Zn<sub>5</sub>SSe<sub>3</sub>Te (#44), neutral vacancy on the Zn sublattice (site 2 of 5), vs. pure elements, 30 atoms/cell by PET-MAD-S 1.6 (machine-learned potential) -> defect formation enthalpy ΔH<sub>f</sub> 2.61 eV
ordered InSe<sub>0.5</sub>S<sub>0.5</sub> (#156), free-standing 2D crystal, 2 ML by HSE06@PBE -> E<sub>vac</sub> − E<sub>CBM</sub> 4.30 eV
θ-TaN (P-6m2), (11-20) surface, 10.2 Å film by DFT (PBEsol) -> near-Fermi-level density of states (DOS, window half-width ≈ 0.2 eV) 0.422 states/eV per atom
ordered Hf<sub>0.2</sub>Ti<sub>0.8</sub>N (#166), substitutional Zr on the Hf site, on 1 of 4 sublattice sites by r2SCAN meta-GGA -> near-Fermi-level density of states (DOS, window half-width ≈ 0.4 eV) 0.388 states/eV per atom
TaPtAl<sub>2</sub>(010) surface (#26), 17.0 Å slab by DFT (PBEsol) -> surface formation energy 2.49 J/m2
silicon dioxide (SiO<sub>2</sub>), slab cut parallel to the (0001) plane, approx. thickness 7 Å, Se instead of the outermost O by DFT-LDA -> E<sub>vac</sub> − E<sub>CBM</sub> 4.42 eV
CaMg<sub>5</sub>Te<sub>6</sub> (#8), substitutional Ga on the Mg site (site 5 of 5), 10% Ga-doped by HSEsol (remark: doubtful) -> net spin magnetic moment per cell 0.000 μB, largest on-site spin moment 0.000 μB
marcasite-type chromium diantimonide(010) surface, 6.8 Å slab by DFT-LDA (remark: doubtful: it includes the strain energy of another functional's geometry) -> surface formation energy 1.14 J/m2